Calculated properties

compound & system & functional & distance from the Na atom to its nearest neighbour, O (charge +1) [Å] \\
\hline
orthorhombic lead(II) zirconate & interstitial sodium (Na$_\text{i}$) & DFT-HSE06 & 2.16 \\